Computed values

V5Ga3 (space group I-4m2) | DFT (r2SCAN) | closest V–Ga contact distance 2.59 angstrom | minimum V–V interatomic distance 2.59 angstrom
AgMnCl4 (space group C2/c) | r2SCAN+U+rVV10 | closest Mn–Cl contact distance 2.31 angstrom | closest Ag–Cl contact distance 2.66 angstrom
monoclinic Hf2Ti4Au3C3 (space group #15) | DFT (r2SCAN) | closest Ti–C contact distance 2.11 angstrom | closest Hf–C contact distance 2.30 angstrom | closest Ti–Au contact distance 2.82 angstrom
Zr (space group P63/mmc) | DFT (r2SCAN) | minimum Zr–Zr interatomic distance 3.18 angstrom
rhombohedral CsRb2Ga3F12 (space group #166) | DFT (r2SCAN) | closest Ga–F contact distance 1.82 angstrom | closest Rb–F contact distance 2.79 angstrom | closest Cs–F contact distance 2.88 angstrom
rhombohedral MgSn(CO3)2 (space group #148) | DFT (r2SCAN) | closest C–O contact distance 1.29 angstrom | closest Mg–O contact distance 2.07 angstrom | closest Sn–O contact distance 2.54 angstrom
monoclinic Ta2PtSe4S2 (space group #12) | r2SCAN+rVV10 | closest Pt–S contact distance 2.33 angstrom | closest Pt–Se contact distance 2.46 angstrom | closest Ta–S contact distance 2.48 angstrom | closest Ta–Se contact distance 2.61 angstrom
tetragonal La5RhZn4 (space group #123) | DFT (r2SCAN) | closest La–Rh contact distance 3.11 angstrom | closest La–Zn contact distance 3.22 angstrom